Computed values

1. a shorted capacitor of polar (Pca21) Hf0.5Zr0.5O2 (111) between Ru(0001) electrodes, 6 cation planes thick, ordered alloy, hcp Ru strained to fit the film, abrupt single-domain model, polarization counted from cubic fluorite, polarized from bottom to top, with one O vacancy just above cation plane 1 from the bottom (by its place in the cubic fluorite), on a site that is fourfold in the bulk, one per 45 Å², neutral cell: r2SCAN+rVV10 (remark: not checked against measurements; includes a local reversal of the film's polarization) uncorrected vacancy formation energy referenced to O₂ at 0 K 5.00 eV
2. orthorhombic (Pca2_1) ZrO₂(111) ferroelectric capacitor with Ru(0001) electrodes at zero bias, 6 cation planes thick, hcp Ru strained to fit the film, abrupt single-domain model, polarization counted from cubic fluorite, polarized from bottom to top, with one O vacancy just under cation plane 3 from the bottom (by its place in the cubic fluorite), on a site that is threefold in the bulk, one per 46 Å², neutral cell: PBEsol with a finer k-mesh on r2SCAN+rVV10 geometries (remark: not checked against measurements; includes a change in the film far from the defect) uncorrected vacancy formation energy referenced to O₂ at 0 K 5.75 eV
3. (0001)-oriented wurtzite Al₀.₆₇Sc₀.₃₃N between short-circuited silicon-terminated NiSi₂(111) electrodes, 8 cation planes thick, ordered alloy with zigzag chains of the rarer cation, fluorite-type NiSi2 strained to fit the film, abrupt single-domain model, polarized from bottom to top, with one N vacancy in the outermost layer at the top interface, one per 83 Å², neutral cell: PBEsol on r2SCAN+rVV10 geometries (remark: not checked against measurements; includes a slide or shear of the stack) uncorrected vacancy formation energy referenced to N₂ at 0 K 3.29 eV